Calculated properties

Na₂GeO₃ (sodium germanate) (No. 36) by r2SCANh → magnetization M 0.0 Bohr magnetons per atom
F3 Li1 O2 Tl2 (No. 164) by r2SCAN+rVV10 → magnetization M 0.0 Bohr magnetons per atom
Fe1 O4 Pt1 (No. 13) by r²SCAN → magnetization M 0.0 Bohr magnetons per atom
V5Si3N (P63/mcm) by r²SCAN → magnetization M 0.0 Bohr magnetons per atom